Computed values

compound & case & functional & remark & result \\
\hline
MgZnO2 (Pmc21) with Nb on 3.12% of the Mg sites (6.6×10²⁰ cm⁻³) & ordered alloy, periodic array of neutral dopants, at the undoped r2SCAN lattice, no spin-orbit coupling & r2SCAN & not checked against measurements; one dopant per cell can't show mixed charge states & number of free electrons per dopant atom 1 \\
(2×1) Si(100) with F on every dimer atom, one each & etch step (*Si)2(*SiF)SiF + HF(g) → (*Si)2SiF2 + *SiHF (HF breaking the Si-Si dimer bond), 1.18 nm² cell & transition-state theory on ωB97M-V//r²SCAN+rVV10 with a CCSD(T) cluster correction & r2SCAN+rVV10 missed its lab check on barriers & log10 k$_{ads}$→TS (s⁻¹) at 25 °C, adsorbed state as reactant -17.0; log10 k$_{ads}$→TS (s⁻¹) at 250 °C, adsorbed state as reactant -4.4; log10 k$_{ads}$→TS (s⁻¹) at 600 °C, adsorbed state as reactant 2.4 \\